Simulation summary

Crystal	Symmetry	System	Theory	Remark	Result
wurtzite ZnO	P63mc	Ag on Zn's site next to N on O's site, charge +2, spin 1, about Cs symmetry, nucleus: O with 4 Zn at 1.90 to 2.01 Å, 2.86 Å from the atom with the most spin, mean of 2 alike	PBEsol on HSE06 geometries	-	¹⁷O isotropic hyperfine coupling constant -4.25 MHz; anisotropic ¹⁷O hyperfine coupling constant b (A∥ = a + 2b) -1.82 MHz; ¹⁷O nuclear quadrupole coupling e²Qq/h -1.44 MHz; integrated spin magnetization in the atom's Voronoi volume 0.025 electrons
parallel bilayer of CdI2-type ZnBr2 on HfSe2 midway between AbC AbC and AbC BcA stacking	-	site order bottom to top, uppercase = anion, coherently strained layers	rev-vdW-DF2	not checked against measurements; sensitive to the choice of valence shells	E_rel (reference: AbC AbC stacking) 18.17 meV per unit cell; vertical separation between the closest atomic planes of neighboring layers 3.280 angstrom